Calculated properties

With r2SCAN+rVV10, we obtain for Na2MgIn2S5 (R3m) a theoretical band gap of 0.6 eV.